* NaCuMnSe2 [Cm], neutral native Se interstitial, 30-atom cell, μi = μi(pure element): r²SCAN (remark: doubtful: it includes the strain energy of another functional's geometry) E_form 2.84 eV
* ordered Si0.5Ge0.3125Sn0.1875 [P1], neutral Ge monovacancy (site 2 of 5), 32-atom cell, μi = μi(pure element): HSE06 (remark: doubtful: it includes the strain energy of another functional's geometry) E_form 3.18 eV
* TaWMoP3 [Pmm2], neutral Ta monovacancy (site 1 of 2), 48-atom cell, μi = μi(pure element): r²SCAN E_form 3.06 eV
* Ti2MoNi9 [P4/mmm], neutral Ni monovacancy (site 1 of 4), 48-atom cell, μi = μi(pure element): LDA (remark: doubtful: it includes the strain energy of another functional's geometry) E_form 1.94 eV